DFT results

At the PBE+D3 level, the (11-20) face of indium aluminum phosphide InAl$_2$P$_3$ in P3m1 (5.9 Å thick) shows an electron affinity of 5.08 eV.

According to PBEsol, Al2AsP in P-4m2 has a volume of 21.6 Å³/atom.

At the PBE level, LuInAl2O6 in R3 shows a calculated band gap of 3.04 eV.

At the HSE06 level, TiGeO$_4$(001) in I4$_1$/a (7.7 Å thick) shows a calculated band gap of 4.52 eV.

At the PBE+D3(BJ) level, a neutral Se vacancy ($\mathrm{V_{Se}}$) (site 5 of 6) in hafnium zirconium tin selenide HfZrSnSe$_6$ in P3m1 (36-atom simulation cell, with respect to the elemental phases) shows a defect formation energy of 3.45 eV.

According to LDA, a sheet of CrBr3 in R-3 (2 layers) has an electron affinity of 4.91 eV.

At the rev-vdW-DF2 level, RbCdBr3 in Pm-3m shows a shear modulus (Hill average) of 12.95 GPa, a Young's modulus (Hill average) of 33.68 GPa, an elastic constant C11 of 53.53 GPa, an elastic constant C12 of 15.51 GPa, an elastic constant C44 of 9.97 GPa and a Poisson's ratio (Hill average) of 0.301.

According to WC, a Hg dopant on a Na site ($\mathrm{Hg_{Na}}$) in NaIO$_2$F$_2$ in Cmcm (1-in-4 replacement) (remark: doubtful: it includes the strain energy of another functional's geometry) has a substitution energy of 4.57 eV.

According to PBEsol, the (110) face of MgAgSb (magnesium silver antimonide) in F-43m (11.4 Å thick) has a density of states within about 0.2 eV of the Fermi level of 0.176 states/eV per atom.

At the PBE level, a substitutional Pb atom ($\mathrm{Pb_{Ga}}$) in Ga (gallium) in Cmce (doped with 6.25% lead and biaxially strained by +2.4% in the (100) plane) shows a density of states within about 0.4 eV of the Fermi level of 0.282 states/eV per atom.

According to PBE+D3(BJ), an atomically thin sheet of tin copper oxide SnCuO$_2$ in P4mm (layer number N = 1) (remark: doubtful) has a density of states within about 0.2 eV of the Fermi level of 0.237 states/eV per atom.

According to WC, V substituting for Zr (next to 4 S and 4 Se) in a sheet of ZrSeS2 (1 in 8) (remark: doubtful) has an ionization energy of 5.28 eV.

According to LDA, Ge$_3$Si(11-20) in R3m (4.0 Å layer with hydrogen surface passivation) (remark: doubtful: it includes the strain energy of another functional's geometry) has a surface energy relative to the bulk and H2 molecules of 0.214 J/m².

According to PW91, Nb6AlIr in Pm-3 has a longitudinal speed of sound in a polycrystal of 5.795 km/s, a transverse speed of sound in a polycrystal of 3.080 km/s and an elastic Debye temperature of 394.4 K.

According to WC, Ag4AlGa3O8 in R-3m has a volume of 11.9 Å³/atom.

At the MACE-MPA-0 (machine-learned potential) level, ZnGeO$_3$ (zinc metagermanate) in R32 shows an energy of formation of -1.65 eV/atom.

At the PET-MAD-S 1.6 (machine-learned potential) level, K9Te3H2F in P-3m1 shows a bulk modulus of 19 GPa.

At the MACE-MPA-0 (machine-learned potential) level, the tin germanide SnGe in I-4m2 shows an energy of mixing from Ge and Sn in the Fd-3m structure of 24.55 meV/atom.

According to r2SCAN+D3(BJ), a neutral Ca vacancy ($\mathrm{V_{Ca}}$) (6-fold site) in Ca$_3$BAsO$_3$ in P6$_3$/mmc (48-atom simulation cell, with respect to the elemental phases) (remark: doubtful: it includes the strain energy of another functional's geometry) has a defect formation energy of 6.28 eV.

According to WC, a B dopant on a P site ($\mathrm{B_{P}}$) (next to 2 Mo and 4 Ta) in tantalum tungsten molybdenum phosphide TaWMo$_2$P$_4$ in Pmm2 (with 25% boron) has a density of states within about 0.4 eV of the Fermi level of 0.405 states/eV per atom.

At the PET-OMat-S (machine-learned potential) level, a neutral C vacancy in Hf2CN in R-3m (28-atom cell, from the pure elements) shows a defect formation energy of 2.19 eV.

At the PBE level, ordered In0.5Ga0.5AlO3 in No. 8 shows a calculated band gap of 2.53 eV.

According to PBE, hexagonal YPdAl has a density of states within about 0.2 eV of the Fermi level of 0.729 states/eV per atom.

At the PBE+D3(BJ) level, an atomically thin sheet of ZrSnS$_2$Se$_2$ in P2/m (layer number N = 1) shows a cleavage energy of 0.37 J/m2.

At the PBE level, In$_3$Al$_3$As$_2$PBi$_3$ in Cm shows a volume of 30.8 Å³/atom.

At the PBE level, a thin film exposing the (100) face of NiGe (nickel germanide) (~8 Å thick) shows a work function of 4.59 eV.

According to HSE06@PBE, Cs$_6$OBr$_4$ in R-3c has a calculated band gap of 3.50 eV.

At the PBE level, a thin film exposing the (110) face of intermetallic YCu (ca. 7 Å thick, outermost yttrium exchanged for scandium) shows a density of states within about 0.2 eV of the Fermi level of 1.086 states/eV per atom.

According to PBE, the (010) surface of YScInN3 in Imm2 (9.5 Å film) has an ionization energy of 3.88 eV.

At the LDA level, In2Ga2As3Sb in Amm2 shows a volume of 26.2 Å³/atom.

At the r2SCAN+D3(BJ) level, PdPtSTe in R3m shows a volume of 19.8 Å³/atom.

At the PBE level, CuAu-ordered InGaP$_2$ shows a density of 4.345 g/cm³, a mean distance to the nearest neighbour of 2.449 Å, a mean distance from In to its 4 nearest neighbours of 2.554 Å and a mean distance from Ga to its 4 nearest neighbours of 2.415 Å.